Calculated properties

When BaOSeZn [No. 63] is calculated with HSEsol, the net magnetization is 0.00 μB/atom.
When O3-sodium chromite is calculated with DFT (r2SCAN), the net magnetization is 0.00 μB/atom.
When Se4TeZn5 [No. 82] is calculated with DFT (r2SCAN), the net magnetization is 0.00 μB/atom.
When AgBaTe3Y [No. 63] is calculated with r²SCAN+rVV10, the net magnetization is 0.00 μB/atom.